When FePd (R-3m) is calculated with SevenNet-l3i5 (machine-learned potential), the stiffness matrix element C44 is 39.58 GPa, the Poisson's ratio (Voigt–Reuss–Hill average) is 0.407, the speed of sound (longitudinal, polycrystalline) is 4.960 km s⁻¹, the shear sound speed (polycrystalline) is 1.968 km s⁻¹ and the Debye temperature from elastic constants is 274.7 K.
When tetragonal FePtPdNi5 (P4/mmm) is calculated with PET-OMat-S (machine-learned potential), the stiffness matrix element C44 is 115.7 GPa, the Poisson's ratio (Voigt–Reuss–Hill average) is 0.310, the speed of sound (longitudinal, polycrystalline) is 5.218 km s⁻¹, the shear sound speed (polycrystalline) is 2.739 km s⁻¹ and the Debye temperature from elastic constants is 396.5 K.
We ran SevenNet-0 (machine-learned potential) on trigonal NbMn8Co3 (P3m1) and found that its stiffness matrix element C44 is 27.07 GPa, its Poisson's ratio (Voigt–Reuss–Hill average) is 0.366, its speed of sound (longitudinal, polycrystalline) is 4.991 km s⁻¹, its shear sound speed (polycrystalline) is 2.293 km s⁻¹ and its Debye temperature from elastic constants is 342.9 K.
When tetragonal Nb3Fe2Au (P4/mmm) is calculated with PET-OMat-S (machine-learned potential), the stiffness matrix element C44 is 73.29 GPa, the Poisson's ratio (Voigt–Reuss–Hill average) is 0.362, the speed of sound (longitudinal, polycrystalline) is 4.931 km s⁻¹, the shear sound speed (polycrystalline) is 2.291 km s⁻¹ and the Debye temperature from elastic constants is 307.8 K.